Computed values

formula & system & functional & remark & result \\
\hline
α-cristobalite SiO$_2$(101) surface with a single-silanol density of 4.9 nm⁻² & reaction O-SiH2Me* + O3 → O-SiHMe(OOOH)* (oxidant's insertion; following O-H* + SiH3Me → O-SiH2Me* + H2; the grafted Si is bonded to one O of the surface), 1.63 nm² cell & rev-vdW-DF2//r²SCAN+rVV10 & not checked against measurements & ΔE$_{ads}$ before reaction (negative if bound) -0.30 eV; ΔE$_{rxn}$ from the separated reactants to the product -3.30 eV; reaction energy relative to the separated reactants, product at the best site found -3.66 eV \\
pristine Ni(111) surface & reaction CoCp(CO)2 → Co(C5H5)(CO)* + CO* (dissociative adsorption), 0.83 nm² cell & rev-vdW-DF2//r²SCAN+rVV10 & not checked against measurements & ΔE$_{ads}$ before reaction (negative if bound) -2.40 eV; ΔE$_{rxn}$ from the separated reactants to the product -2.95 eV; reaction energy relative to the separated reactants, product at the best site found -3.08 eV \\
fluorinated anatase TiO$_2$(001) slab, terminal F density 4.7 nm⁻² & etch step HBr(g) → Br (on 1 Ti) + H (on 1 O), with the surface's Ti-F formed (HBr splitting its H-Br bond, starting over Ti and O), 1.28 nm² cell & r²SCAN+rVV10 & not checked against measurements & adsorption energy of the reactant in the initial state, negative when bound -0.30 eV; ΔE from the separated reactants to the product -0.85 eV \\
β-Si3N4(0001) with 6.0 NH2 and 6.0 NH per nm² & reaction Ta-N-H* + AlMe3 → Ta-N-AlMe2* + CH4 (next cycle's ligand exchange; following N-H* + TaCl5 → N-TaCl4* + HCl and then N-TaCl4* + NH3 → N-TaCl3(NH2)* + HCl and then N-TaCl3(NH2)* + NH3 → N-TaCl2(NH2)2* + HCl and then N-TaCl2(NH2)2* + NH3 → N-TaCl(NH2)3* + HCl and then N-TaCl(NH2)3* + NH3 → N-Ta(NH2)4* + HCl; the grafted Ta is bonded to one NH of the surface), 1.50 nm² cell & rev-vdW-DF2//r²SCAN+rVV10 & not checked against measurements & pre-reaction adsorption energy (negative = energetically favorable) -1.52 eV; energy of reaction ΔE$_r$ (reactants and products both separated) -2.13 eV; net energy change from isolated reactants to isolated products at the most favorable site examined -2.23 eV; ΔE (separated reactants → adsorbed products, before desorption) -2.21 eV; desorption energy E$_{des}$ of the gaseous product 0.08 eV \\
otherwise uncovered (110) surface of GaSb & reaction AsH2C(CH3)3(g) + CH3* → AsHC(CH3)3* + CH4(g) (exchange with a surface group; the molecule's H atom bonds to the surface group's C atom, and the rest of the molecule stays on the surface) at a surface Ga atom, a neighbouring Sb bears H, 1.58 nm² cell & ωB97M-V//r²SCAN+rVV10 & not checked against measurements & ΔE$_{ads}$ before reaction (negative if bound) -1.10 eV; E$_{rxn}$ (separated products vs. separated reactants) -0.90 eV; reaction energy ΔE, separated reactants → adsorbed products (before desorption) -1.16 eV; E$_{des}$ of the gaseous product 0.26 eV \\
α-Al$_2$O$_3$(0001) after chlorination, bearing 5.1 terminal Cl and 5.1 bridging OH per nm² & reaction O-H* + AlMe2(OiPr) → O-AlMe(OiPr)* + CH4 (first ligand exchange), 1.37 nm² cell & ωB97M-V//r²SCAN+rVV10 & not checked against measurements & ΔE$_{ads}$ before reaction (negative if bound) -1.47 eV; E$_{rxn}$ (separated products vs. separated reactants) -2.48 eV; reaction energy for the lowest-energy site found, between separated reactants and separated products -2.87 eV; reaction energy ΔE, separated reactants → adsorbed products (before desorption) -2.58 eV; E$_{des}$ of the gaseous product 0.10 eV \\
Si(111), with one H on each top Si atom & etch step (*Si)3SiI + HI(g) → (*Si)2SiI2 + *SiH (HI breaking the Si-Si back bond), 1.15 nm² cell & r²SCAN+rVV10 & not checked against measurements & energy of adsorption before reaction (negative = favourable) -0.20 eV; reaction energy ΔE$_r$ (product relative to isolated reactants) 0.76 eV \\
clean Ge(111)-(2×2) adatom reconstruction & reaction SiH3CH3(g) → SiH3* + CH3* (dissociative adsorption; SiH3 goes to the Ge rest atom and CH3 to the Ge adatom) at an adatom and the nearest rest atom (bare Ge and bare Ge), 1.66 nm² cell & rev-vdW-DF2//r²SCAN+rVV10 & not checked against measurements & ΔE$_{ads}$ before reaction (negative if bound) -0.31 eV; ΔE$_{rxn}$ from the separated reactants to the product -0.54 eV \\
bare α-MoO3(010) & ligand transfer O* + GeF4 → O-GeF3* + F*, which hands F to a top Mo atom (originally bonded to 6 O), 1.29 nm² cell & RPBE//r²SCAN+rVV10 & not checked against measurements; the slab may be too thin & adsorption energy of the reactant in the initial state, negative when bound 0.36 eV; ΔE from the separated reactants to the product 1.36 eV \\
Si0.5Ge0.5(100)-(2×1), with one F on each dimer atom & etch step F2(g) → F (on a further Ge) + F (on the site's own Ge), with none of the surface's bonds parted, though Si-Ge is stretched to 2.9 Å (the first reaction of F2 near the Ge-Si dimer bond of (*Ge)2(*SiF)GeF), 1.22 nm² cell & RPBE//r²SCAN+rVV10 & not checked against measurements; one random arrangement of the alloy & adsorption energy of the reactant in the initial state, negative when bound 0.20 eV \\
unpassivated InP(110) surface & etch step XeF2(g) → 2 F (each on 1 In) + Xe (near the surface, with no covalent bond to it) (XeF2 breaking its Xe-F bond), 1.47 nm² cell & HSE06-D3(BJ)//r²SCAN+rVV10 & not checked against measurements & adsorption energy of the reactant in the initial state, negative when bound -0.64 eV; ΔE from the separated reactants to the product -3.69 eV \\
a-Si$_2$N$_2$O with coverages of 1.7 nm⁻² for NH$_2$, 3.4 nm⁻² for OH and 3.4 nm⁻² for NH & etch step (*N)(*O)2Si(OH) + H2O(g) → (*O)2Si(OH)2 + *NH (H2O breaking the Si-N back bond, with a neighbouring group of the surface as the proton's relay), at the Si that starts bonded to O at 1.62, O at 1.63, O at 1.63 and N at 1.71 Å, whose 1.71 Å bond breaks, 1.18 nm² cell & r²SCAN+rVV10 & not checked against measurements; one patch of a glass that a learned potential made; one site of one small amorphous model; the surface is metastable, as it has a lower form & energy of adsorption before reaction (negative = favourable) -1.01 eV \\
bare Ta(110) & etch step CF4(g) → CF (on 3 Ta) + 3 F (each on 3 Ta) (CF4 breaking its C-F bond), 1.23 nm² cell & rev-vdW-DF2//r²SCAN+rVV10 & not checked against measurements & adsorption energy of the reactant in the initial state, negative when bound -0.11 eV; ΔE from the separated reactants to the product -6.80 eV \\
hydroxylated In$_2$O$_3$ (bixbyite) (111), 3.4 bridging OH/nm^2 & reaction O-SnMe(NMe2)2* + H2O → O-SnMe(NMe2)(OH)* + HNMe2 (co-reactant's ligand exchange; following O-H* + SnMe(NMe2)3 → O-SnMe(NMe2)2* + HNMe2; the grafted Sn is bonded to one O of the surface), 1.78 nm² cell & rev-vdW-DF2//r²SCAN+rVV10 & not checked against measurements & ΔE$_{ads}$ before reaction (negative if bound) -0.73 eV; E$_{rxn}$ (separated products vs. separated reactants) -0.30 eV; reaction energy ΔE, separated reactants → adsorbed products (before desorption) -0.68 eV; E$_{des}$ of the gaseous product 0.38 eV \\
H-covered InN(0001) & reaction AlCH3(g) + H* → AlH(CH3)* (insertion in a surface bond) at a surface In atom, H on three top atoms in four, 1.30 nm² cell & RPBE//r²SCAN+rVV10 & not checked against measurements; a carrier lies partly on the slab's underside & ΔE$_{ads}$ before reaction (negative if bound) -1.52 eV; ΔE$_{rxn}$ from the separated reactants to the product -1.74 eV \\
bare wurtzite ZnO(10-10) & reaction H2O → OH* + H* (dissociative adsorption), 1.34 nm² cell & HSE06-D3(BJ)//r²SCAN+rVV10 & not checked against measurements & pre-reaction adsorption energy (negative = energetically favorable) -1.21 eV; ΔE$_{rxn}$ (separated reactants → product) -1.19 eV \\
otherwise clean InSb(110) & reaction AsH2C(CH3)3(g) + CH3* → AsHC(CH3)3* + CH4(g) (exchange with a surface group; the molecule's H atom bonds to the surface group's C atom, and the rest of the molecule stays on the surface) at a surface In atom, a neighbouring Sb bears H, 1.80 nm² cell & RPBE//r²SCAN+rVV10 & not checked against measurements & ΔE$_{ads}$ before reaction (negative if bound) -0.03 eV; E$_{rxn}$ (separated products vs. separated reactants) -0.61 eV; reaction energy ΔE, separated reactants → adsorbed products (before desorption) -0.47 eV; E$_{des}$ of the gaseous product -0.14 eV \\
bare TiN film surface, (100) orientation & reaction Si(OEt)4 → Si(OEt)3* + OEt* (dissociative adsorption), 1.16 nm² cell & r²SCAN+rVV10 & not checked against measurements & ΔE$_{ads}$ before reaction (negative if bound) -2.72 eV; ΔE$_{rxn}$ from the separated reactants to the product -2.03 eV \\
(0001) facet of LaF$_3$ & ligand transfer F* + Al(CH3)2(OCH3) → OCH3* + AlF(CH3)2, which hands OCH3 to a top La atom (originally bonded to 9 F), 1.33 nm² cell & RPBE//r²SCAN+rVV10 & not checked against measurements & adsorption energy of the reactant in the initial state, negative when bound -0.89 eV \\
clean β-Ga$_2$O$_3$(010) surface & etch step CHF3(g) → CF2 (near the surface, with no covalent bond to it) + F (on 2 Ga) + H (on 1 O) (CHF3 breaking its C-F bond), 1.37 nm² cell & r²SCAN+rVV10 & not checked against measurements; the surface is metastable, as it has a lower form & energy of adsorption before reaction (negative = favourable) -0.69 eV; reaction energy ΔE$_r$ (product relative to isolated reactants) -0.25 eV \\
HfF4(100) & ligand transfer F* + Sn(CH3)4 → CH3* + SnF(CH3)3, which hands CH3 to a top Hf atom (originally bonded to 6 F), 1.52 nm² cell & ωB97M-V//r²SCAN+rVV10 & not checked against measurements & adsorption energy of the reactant in the initial state, negative when bound -0.55 eV; reaction energy at infinite separation of both reactants and products 1.17 eV; reaction energy before product desorption, relative to the separated reactants -0.66 eV; desorption energy (E$_{des}$) of the gas-phase product 1.83 eV \\
amorphous InGaZnO$_4$ surface with 6.9 OH groups per square nanometer & reaction O-InEt2* + H2O → O-InEt(OH)* + C2H6 (co-reactant's ligand exchange; following O-H* + InEt3 → O-InEt2* + C2H6; the grafted In is bonded to two O of the surface), 1.16 nm² cell & r²SCAN+rVV10 & not checked against measurements; one patch of a glass that a learned potential made & pre-reaction adsorption energy (negative = energetically favorable) -0.94 eV; net energy change from isolated reactants to isolated products at the most favorable site examined -1.19 eV \\
unmodified (-111) face of monoclinic-phase ZrO$_2$ & ligand transfer O* + COF2 → O-COF* + F*, which hands F to a top Zr atom (originally bonded to 6 O), 1.33 nm² cell & HSE06-D3(BJ)//r²SCAN+rVV10 & not checked against measurements & adsorption energy of the reactant in the initial state, negative when bound -1.85 eV; reaction energy relative to the separated reactants, at the most favorable site found -3.00 eV \\
GaN(0001), with three F for every four top Ga atoms & etch step *GaF + HCl(g) → *GaF-Cl + H (on 1 N), where Cl is shared with Ga (HCl splitting its H-Cl bond), at a site where one Ga atom starts bonded to F at 1.77, N at 1.95, N at 1.97, N at 1.97 Å, 1.05 nm² cell & ωB97M-V//r²SCAN+rVV10 & not checked against measurements; the polar slab has an unscreened field & adsorption energy of the reactant in the initial state, negative when bound -0.17 eV \\